DFT results

1. Pt6In (#148): r2SCAN meta-GGA E_form -0.08 eV atom⁻¹
2. Cu4CdHgSn2Se4Te4 (Amm2): DFT (PBEsol) E_form -0.21 eV atom⁻¹
3. Zr6Al2PN (C2/m): HSE06 hybrid DFT E_form -0.97 eV atom⁻¹
4. ordered Ga0.625Al0.375As (#160): r2SCAN meta-GGA E_form -0.52 eV atom⁻¹
5. Cs2MnF4 (#139): WC E_form -2.87 eV atom⁻¹
6. Ti3GeO (Pm-3m): HSE06 hybrid DFT (remark: doubtful: it includes the strain energy of another functional's geometry) E_form -1.27 eV atom⁻¹
7. Mn3Ni2 (#123): r2SCAN meta-GGA (remark: doubtful: it relaxed to a cell whose proportions differ from the given one's by over 8%) E_form -0.22 eV atom⁻¹
8. ordered Mg0.5Hg0.5SnP2 (#82): rSCAN (remark: doubtful: it includes the strain energy of another functional's geometry) E_form -0.23 eV atom⁻¹